Crystal	System	Theory	Remark	Mass-weighted displacement ΔQ between charge states +6 and +5 [amu^½ Å]	Peak atomic displacement for the +6/+5 charge-state pair [angstrom]
monoclinic hafnia	point defect W_{i}, N↑ − N↓ equivalent to 0 μB at q = +6 and 1 μB at q = +5	HISS	an unsure charge correction	2.31	0.11